DFT results

Within PBEsol on HSE06 geometries, In at the Ga position neighboring Mn at the Ga position in wurtzite GaN (charge +2, spin 1, about C1 symmetry, nucleus: Ga with 4 N at 1.92 to 2.04 Å, 3.19 Å from the atom with the most spin) is found to have a CQ(⁶⁹Ga) of 27.6 MHz and a Voronoi spin population of the atom of 0.010 electrons.